First-principles data

Crystal  Space group  Case  Functional  Remark  Result
indium gallium oxide (amorphous, 1 In per 5 Ga)  -  O atom (bonded to 2 In and 1 Ga; 3.50 Å from the defect) at an O vacancy (charge 0; the missing O was bonded to 1 In and 3 Ga; nearest metals Ga at 1.3 Å, In at 2.2 Å, Ga at 2.4 Å, Ga at 3.0 Å and In at 3.5 Å)  r²SCAN  not checked against measurements; a learned potential made the glass; with the core hole its sign may differ  O 1s BE shift (initial state only) vs. mean O BE of the defect-free film -0.59 eV; initial-state chemical shift of the O 1s XPS binding energy from the same atom's defect-free value -0.26 eV
α-quartz SiO2  P3221  Al on Si's site next to As on Si's site, charge -1, spin 1/2, about C1 symmetry, nucleus: Si with 4 O at 1.61 to 1.62 Å, 3.12 Å from the atom with the most spin  HSE  this charge is never the stable one  local spin population from Voronoi analysis 0.004 electrons; atomic p spin population ρp (PAW sphere) 0.001 electrons; atomic d spin population ρd (PAW sphere) 0.003 electrons
elementary step RhCl₃* → RhCl₂* + Cl* at the Al/Rh-terminated (110) surface of RhAl  -  -  r²SCAN+rVV10//rev-vdW-DF2  this method puts whole depositions too far uphill  ΔEr (each adsorbed species calculated separately) -0.91 eV
oxygen vacancy (V_O) close to the interface between amorphous HfO₂ and amorphous InGaZnO₄  -  site with 2 Ga and 1 Hf neighbors in amorphous InGaZnO₄, 0.9 Å away from interface 2  HSE  one site in one model  net spin magnetic moment in charge state +2 0.00 Bohr magnetons; minimum Ga-Hf distance across the vacancy (q = +2) 3.81 Å
free-standing (011) slab of polar orthorhombic (Pca21) ZrO₂ with 7 cation layers  -  polar axis along c, clean surfaces  LDA on r²SCAN+rVV10 geometries  not checked against measurements  E_rel of the parent crystal (reference: bulk monoclinic P21/c) 40.1 meV per cation
bare molybdenum(110)  -  reaction AlEt3 → AlEt2* + Et* (AlEt3 = triethylaluminium), cell footprint 1.12 nm²  rev-vdW-DF2//r²SCAN+rVV10  not checked against measurements  ΔEr for forming the adsorbed products from the non-interacting reactants -2.73 eV
N_O in low-density a-InGaZnO₄ (5.53 g/cm³)  -  originally four-coordinate O site, 2.07 Å to Zn, 2.09 Å to In, 2.15 Å to In, 2.17 Å to Zn  HSE  a learned potential made the glass; not checked against measurements, and a related check on crystals missed; the RPA puts such levels lower in energy; one site in one model  (+/-) defect level below the bottom of the conduction band 0.88 eV
gas-phase dissociation GaH2(OtBu)⁺ → GaH(OtBu) + H⁺  -  -  ωB97M-V//ωB97X-D3(BJ)  not checked against measurements  dissociation energy at 0 K 7.83 eV
GaN (gallium nitride)  -  antimony on the nitrogen site, spin state with total moment 1 μB for defect charge +1 and 0 μB for defect charge 0  HISS  such values missed their lab check  Franck–Condon shift dFC in charge state +1, from the geometry of charge state 0 0.53 eV; Huang–Rhys factor in charge state +1, starting from the geometry of charge state 0 12; effective phonon energy ħΩ in charge state +1, along the +1/0 configuration coordinate 38 meV; Franck–Condon shift dFC in charge state 0, from the geometry of charge state +1 0.59 eV; Huang–Rhys factor in charge state 0, starting from the geometry of charge state +1 12; effective phonon energy ħΩ in charge state 0, along the +1/0 configuration coordinate 42 meV
reaction TiCpN* → TiN* + (Cp)* on N/Ti-terminated TiN(100)  -  -  rev-vdW-DF2  this method missed its lab check  activation energy (Ea) relative to the adsorbed reactant state 1.58 eV
Si adatom on the Si-terminated (011) surface of MnP-type RhSi  -  bulk-terminated, minimum-surface-energy termination  RPBE + transition-state theory with r²SCAN vibrations  the same calculation in r2SCAN missed its lab check on pure metals' adatoms  log10 of the defect diffusivity perpendicular to [100] in cm²/s at 300 °C -9.1; log10 of the surface diffusion coefficient for mass transport times layer thickness, δD_s in cm³/s, at 100 °C across [100] for the stoichiometric crystal -25.6; log10 of the surface diffusion coefficient for mass transport times layer thickness, δD_s in cm³/s, at 300 °C across [100] for the stoichiometric crystal -20.2; log10 of the surface diffusion coefficient for mass transport times layer thickness, δD_s in cm³/s, at 400 °C across [100] for the stoichiometric crystal -18.7
amorphous SiO₂ with one OH group to six Si, containing one interstitial La atom  -  charge +3, Fermi level at the gap centre, ⟨lowest-energy site⟩ averaged over the simulation cells  r²SCAN  not checked against measurements; the glass is a bond-switching model  E_sol (ref. bulk La) -1.07 eV; solution energy relative to a free La atom -5.00 eV
an O vacancy near the interface of HfO2/SiO2 on Si0.5Ge0.5(001) strained to Si  -  0.3 Å into the Si0.5Ge0.5 from interface 1, the upper (001) face of Si0.5Ge0.5 against SiO2, total charge 0, reaction: Si-Si + H2 → Si-H + H-Si  HISS + transition-state theory with a kT/h prefactor  one path at one site in one model; not checked against measurements  log10 kf (kf in s⁻¹, ZPE-corrected) at 125 °C -19.0; log10 kf (kf in s⁻¹, ZPE-corrected) at 400 °C -5.7; log10 of the ZPE-corrected reverse rate constant in s⁻¹ at 125 °C -8.5; log10 of the ZPE-corrected reverse rate constant in s⁻¹ at 400 °C 0.5
hexagonal ZnS (zinc sulfide)  P6₃mc  intrinsic I1 fault on the (0001) plane  HSE06 on r²SCAN geometries  -  electron potential-energy step across the fault, towards the cation face -0.014 eV
SiGe (F-43m) at a substitutional Sn doping level of 3.7×10²⁰ cm⁻³ (Ge-site dopant fraction x = 1.56%)  -  atomically ordered alloy, neutral dopants on a regular lattice, r2SCAN cell of the dopant-free crystal, SOC off  LAK on r²SCAN geometries  not checked against measurements  no. of free carriers per dopant (host conduction or valence band) 0.00
H2O adsorbed on diamond(100)-(2×1), with one H on each dimer atom  -  coverage 0.99 per nm², intact  RPBE-D3//r²SCAN+rVV10  not checked against measurements  Ead (negative values indicate attraction to the surface) -0.15 eV